Simulation summary

Gd-doped tetragonal (P42/nmc) HfO₂ with Gd on 12.5% of cation sites and compensating vacancies on 3.12% of O sites (on a (111) polar-phase template at -2% epitaxial strain, in its own energetically favored orientation, one Hf₂₈Gd₄O₆₂ quasirandom configuration) was studied in r²SCAN+rVV10 (remark: the tetragonal cell is distorted, and is tetragonal only on average), where its σ∥ (mean in-plane stress, tensile positive) equals -4.1 GPa.